{"compound": "MgCuBe intermetallic", "space_group": "#74", "method": "r²SCAN", "density [g/cm³]": 4.22, "energy above competing phases [meV/atom]": 22, "cohesive energy [eV/atom]": 3.24, "states at Fermi level [per eV per atom]": 0.26}
{"compound": "NpOs2Si2 (neptunium osmium silicide)", "space_group": "#139", "method": "GGA-PBE", "density [g/cm³]": 13.29, "energy above competing phases [meV/atom]": -80, "cohesive energy [eV/atom]": 6.66, "states at Fermi level [per eV per atom]": 0.89}
{"compound": "WB4 (tungsten tetraboride)", "space_group": "#194", "system": "no spin", "method": "r²SCAN", "density [g/cm³]": 9.13, "cohesive energy [eV/atom]": 6.79, "states at Fermi level [per eV per atom]": 0.09}
{"compound": "Th4Sb3 (thorium antimonide)", "space_group": "#220", "method": "r2SCAN+rVV10", "density [g/cm³]": 10.06, "energy above competing phases [meV/atom]": 56, "cohesive energy [eV/atom]": 5.72, "states at Fermi level [per eV per atom]": 0.84}
{"compound": "Ag2UCl6 (silver uranium chloride)", "space_group": "#174", "method": "r2SCAN+rVV10", "density [g/cm³]": 5.64, "energy above competing phases [meV/atom]": 43, "cohesive energy [eV/atom]": 3.73}
{"compound": "Ba2LaBiSe2 (barium lanthanum bismuth selenide)", "space_group": "#139", "method": "GGA-PBE", "density [g/cm³]": 5.86, "energy above competing phases [meV/atom]": 41, "cohesive energy [eV/atom]": 4.33}
{"compound": "BiBO3 (bismuth orthoborate)", "space_group": "#9", "method": "r2SCAN+rVV10", "density [g/cm³]": 7.04, "energy above competing phases [meV/atom]": 17, "cohesive energy [eV/atom]": 5.51}
{"compound": "SrMn2O4 (strontium manganese oxide)", "space_group": "#11", "method": "r2SCAN+U+rVV10", "density [g/cm³]": 4.87}
{"compound": "Ba2H5P3O9", "space_group": "#1", "system": "no spin", "method": "r²SCAN", "density [g/cm³]": 3.26, "cohesive energy [eV/atom]": 4.76}
{"compound": "K2MoCl6 (potassium hexachloromolybdate(IV))", "space_group": "#225", "method": "GGA-PBE", "density [g/cm³]": 2.53, "energy above competing phases [meV/atom]": -40, "cohesive energy [eV/atom]": 3.29, "states at Fermi level [per eV per atom]": 0.80}
{"compound": "MnCaO2Cl", "space_group": "#12", "method": "r2SCAN+U", "density [g/cm³]": 3.33}
{"compound": "CsYZnTe3", "space_group": "Cmcm", "method": "GGA-PBE", "density [g/cm³]": 4.93, "energy above competing phases [meV/atom]": -24, "cohesive energy [eV/atom]": 3.33, "observed": "density = 5.229 g/cm³ (orthorhombic, 153 K, calculated from X-ray cell)"}
{"compound": "Eu4As2O", "space_group": "#139", "method": "r²SCAN", "density [g/cm³]": 7.18, "energy above competing phases [meV/atom]": -3, "cohesive energy [eV/atom]": 4.33, "states at Fermi level [per eV per atom]": 0.08}
{"compound": "Ta (tantalum)", "space_group": "#229", "method": "GGA-PBE", "density [g/cm³]": 16.43, "energy above competing phases [meV/atom]": -1, "cohesive energy [eV/atom]": 8.13, "states at Fermi level [per eV per atom]": 1.32, "observed": "density = 16.6 g/cm³ (cubic), cohesive energy = 8.1 eV per atom (bcc)"}
{"compound": "Fe8Co7Cu intermetallic", "space_group": "#221", "method": "r²SCAN", "density [g/cm³]": 8.35, "energy above competing phases [meV/atom]": 41, "cohesive energy [eV/atom]": 4.80, "states at Fermi level [per eV per atom]": 0.32}
{"compound": "NaAsS2", "space_group": "#14", "method": "GGA-PBE", "density [g/cm³]": 2.72, "energy above competing phases [meV/atom]": -46, "cohesive energy [eV/atom]": 3.15, "observed": "density = 2.86 g/cm³ (monoclinic, directly measured density)"}
{"compound": "MgNiC2N2", "space_group": "#166", "method": "r²SCAN", "density [g/cm³]": 3.18, "energy above competing phases [meV/atom]": 358, "cohesive energy [eV/atom]": 5.34, "states at Fermi level [per eV per atom]": 0.13}
{"compound": "half-Heusler SnInLi", "method": "r²SCAN", "density [g/cm³]": 5.25, "energy above competing phases [meV/atom]": -51, "cohesive energy [eV/atom]": 2.70}
{"compound": "Ba4Ru3O10 (barium ruthenium oxide)", "space_group": "#64", "method": "r²SCAN", "density [g/cm³]": 6.69, "energy above competing phases [meV/atom]": -15, "cohesive energy [eV/atom]": 5.43}
{"compound": "Li4Ta5Os5Al2", "space_group": "I-42m", "method": "GGA-PBE", "density [g/cm³]": 13.31, "energy above competing phases [meV/atom]": 194, "cohesive energy [eV/atom]": 6.16, "states at Fermi level [per eV per atom]": 0.65}
{"compound": "Y3O4Cl", "space_group": "Cmcm", "method": "r²SCAN", "density [g/cm³]": 4.48, "energy above competing phases [meV/atom]": 13, "cohesive energy [eV/atom]": 6.83}
{"compound": "LaIrPtSi2", "space_group": "I4mm", "method": "r²SCAN", "density [g/cm³]": 10.50, "cohesive energy [eV/atom]": 6.26, "states at Fermi level [per eV per atom]": 0.49}
{"compound": "GaNbO4 (gallium niobate)", "space_group": "#8", "method": "r2SCAN+U", "density [g/cm³]": 4.95, "energy above competing phases [meV/atom]": 126}
{"compound": "Ba3MnTc2O9 (barium manganese technetium oxide)", "space_group": "#160", "method": "r2SCAN+U", "density [g/cm³]": 6.51}
{"compound": "Hf6N (hafnium nitride)", "space_group": "#162", "method": "r²SCAN", "density [g/cm³]": 13.10, "energy above competing phases [meV/atom]": 11, "cohesive energy [eV/atom]": 6.74, "states at Fermi level [per eV per atom]": 0.66}
{"compound": "Rb2LiCoF6", "space_group": "P-1", "method": "r2SCAN+U", "density [g/cm³]": 4.14, "energy above competing phases [meV/atom]": -16}
{"compound": "Pd3Pb2S2", "space_group": "C2/m", "method": "r²SCAN", "density [g/cm³]": 8.95, "energy above competing phases [meV/atom]": 15, "cohesive energy [eV/atom]": 3.89, "states at Fermi level [per eV per atom]": 0.23, "observed": "Pd3Pb2S2 (laflammeite, monoclinic): density = 9.41 g/cm³ (natural mineral, calculated from X-ray cell)"}
{"compound": "ferberite (FeWO4)", "space_group": "P2/c", "method": "r²SCAN", "density [g/cm³]": 7.62, "observed": "density = 7.51 g/cm³ (ferberite, natural mineral)"}
{"compound": "Na2SBr6", "space_group": "R-3", "method": "r2SCAN+rVV10", "density [g/cm³]": 3.74, "energy above competing phases [meV/atom]": 72, "cohesive energy [eV/atom]": 2.33}
{"compound": "CsKCdO2 (cesium potassium cadmium oxide)", "space_group": "#14", "method": "r²SCAN", "density [g/cm³]": 4.95, "energy above competing phases [meV/atom]": -3, "cohesive energy [eV/atom]": 2.93}
{"compound": "NaYIn2F6", "space_group": "Fm-3m", "method": "r²SCAN", "density [g/cm³]": 4.43, "cohesive energy [eV/atom]": 4.53}
{"compound": "VF2 (vanadium(II) fluoride)", "space_group": "#18", "method": "r2SCAN+U", "density [g/cm³]": 4.03, "energy above competing phases [meV/atom]": 16, "observed": "VF2 (tetragonal, P42/mnm): density = 3.96 g/cm³"}